Relaxed structures from a DFT study of Cl on C's site next to interstitial N in SiC (P63mc); 4H polytype, on the hexagonal site of C

They can include metastable forms, forms that only their symmetry keeps from distorting, and reference structures, such as a clean host or a free molecule. Many lattices were held, and may come from another functional. Learned potentials proposed many of the starting structures, and made any amorphous part.

A supercell with the defect (79 C, 1 Cl, 1 N and 80 Si atoms, charge -1, net moment 1 μB), relaxed in HSE06:
161
Lattice="-6.1558 10.6622 0 7.6948 -2.6655 -10.0772 -12.3116 -5.3311 0" pbc="T T T"
Si 4.65 -2.566 -10.061
Si -6.241 -0.101 -10.056
Si -7.821 2.632 -10.057
Si 1.641 2.646 -10.06
Si 4.628 2.627 -10.073
Si 3.07 5.314 -10.075
Si -5.36 2.232 -9.745
C -1.549 2.697 -8.251
C -3.058 5.307 -8.253
C -6.154 -5.324 -8.184
C -3.078 -5.331 -8.188
C -7.704 -2.691 -8.178
C -4.614 -2.663 -8.186
C -1.535 -2.664 -8.194
C 1.536 -2.679 -8.202
C 4.616 -2.643 -8.173
C -6.199 -0.052 -8.153
C -9.246 -0.011 -8.176
C -3.086 0.007 -8.195
C -0.007 0.004 -8.201
C 3.076 -0.01 -8.182
C -7.761 2.649 -8.155
C -10.796 2.668 -8.185
C 1.556 2.655 -8.173
C -6.157 5.317 -8.197
C 0.009 5.339 -8.193
C -4.741 2.593 -7.982
Si -4.621 -6.218 -7.556
Si -6.154 -3.554 -7.551
Si -3.073 -3.552 -7.569
Si -0.003 -3.566 -7.569
Si -4.63 -0.885 -7.559
Si -1.546 -0.886 -7.568
Si 1.532 -0.897 -7.569
Si -3.105 1.783 -7.569
Si -0.011 1.787 -7.584
Si -7.702 4.426 -7.561
Si -4.627 4.415 -7.571
Si -1.532 4.448 -7.577
Si 1.533 4.435 -7.554
Si -3.076 7.094 -7.586
Si -0.011 7.112 -7.556
Si -7.72 -0.925 -7.534
Si 4.62 -0.879 -7.537
Si -6.261 1.715 -7.46
Si -9.277 1.769 -7.536
Si 3.076 1.758 -7.539
C -6.152 -3.55 -5.656
C -3.072 -3.55 -5.678
C -10.78 -0.893 -5.657
C -4.619 -0.865 -5.675
C -1.541 -0.887 -5.673
C 1.535 -0.894 -5.671
C -12.32 1.778 -5.659
C -3.07 1.782 -5.668
C -0.008 1.78 -5.68
C -10.77 4.444 -5.66
C -7.678 4.428 -5.677
C -4.612 4.447 -5.67
C -1.538 4.445 -5.676
C -6.159 7.103 -5.674
C -3.08 7.101 -5.683
C -7.685 -6.21 -5.637
C -9.237 -3.566 -5.648
C -7.713 -0.907 -5.639
C -6.207 1.747 -5.588
C -9.258 1.77 -5.641
Si -4.609 -2.636 -5.075
Si -0.004 0.002 -5.05
Si -4.629 2.659 -5.055
Si -9.206 5.324 -5.076
Si -4.62 7.988 -5.053
Si -6.138 -5.32 -5.003
Si -7.698 -2.679 -5.022
Si -1.534 -2.662 -5.045
Si -9.245 -0.007 -5.024
Si -6.171 -0.016 -5.012
Si -3.074 0.011 -5.041
Si 3.074 -0.008 -5.028
Si -10.786 2.67 -5.027
Si -7.717 2.661 -5.012
Si -1.54 2.672 -5.045
Si 1.534 2.662 -5.039
Si -6.147 5.328 -5.042
Si -3.076 5.328 -5.047
Si -0.003 5.333 -5.039
Si -1.545 7.995 -5.038
C -4.602 -2.599 -3.218
C -3.065 0.014 -3.157
C 0.003 0.008 -3.16
C -13.856 2.666 -3.151
C -4.615 2.665 -3.157
C -1.53 2.678 -3.155
C -9.169 5.31 -3.219
C -6.139 5.331 -3.157
C -3.068 5.328 -3.159
C -7.673 8.01 -3.159
C -4.616 7.988 -3.163
C -9.235 -5.342 -3.145
C -10.77 -2.666 -3.147
C -7.694 -2.679 -3.136
C -12.306 0.005 -3.149
C -9.235 -0.002 -3.14
C -6.156 -0.008 -3.132
C -10.781 2.673 -3.139
C -7.7 2.667 -3.132
C -12.253 5.364 -3.086
Si -10.613 6.311 -2.613
Si -7.698 -4.457 -2.484
Si -10.776 -4.442 -2.514
Si -12.304 -1.768 -2.518
Si -9.227 -1.781 -2.511
Si -6.146 -1.787 -2.535
Si -3.044 -1.768 -2.501
Si -13.849 0.882 -2.515
Si -10.769 0.897 -2.512
Si -7.693 0.888 -2.516
Si -4.607 0.888 -2.523
Si -1.535 0.905 -2.524
Si -15.399 3.542 -2.52
Si -12.323 3.556 -2.486
Si -9.235 3.568 -2.536
Si -6.149 3.561 -2.523
Si -3.076 3.552 -2.525
Si -7.671 6.245 -2.502
Si -4.604 6.213 -2.523
Si -6.142 8.894 -2.528
N -9.753 6.809 -1.152
C -10.839 -4.431 -0.622
C -12.292 -1.756 -0.622
C -9.218 -1.775 -0.619
C -6.106 -1.829 -0.646
C -2.963 -1.596 -0.61
C -13.864 0.818 -0.621
C -10.755 0.904 -0.619
C -7.689 0.89 -0.624
C -4.62 0.893 -0.624
C -1.524 0.95 -0.627
C -12.419 3.38 -0.612
C -15.43 3.521 -0.631
C -6.142 3.549 -0.622
C -3.082 3.533 -0.625
C -9.247 3.623 -0.646
C -14.052 6.209 -0.612
C -7.481 6.231 -0.611
C -4.556 6.208 -0.623
C -6.125 8.911 -0.629
Cl -11.446 5.823 -0.245
Si -9.074 5.442 -0.099
Si -10.598 8.078 -0.1
Si -10.769 -2.663 -0.001
Si -7.689 -2.702 -0.004
Si -13.832 -2.637 -0.001
Si -12.296 0.008 0
Si -9.229 0.001 -0.004
Si -6.145 -0.024 -0.016
Si -0.03 0.016 -0.001
Si -10.796 2.689 -0.003
Si -7.703 2.685 -0.015
Si -4.62 2.653 -0.001
Si -7.646 8.028 -0.017
